With HSE06 hybrid DFT, we obtain for Mn4FePtNi4 (P4mm) (remark: doubtful: it includes the strain energy of another functional's geometry) a heat of formation of -0.3 eV per atom.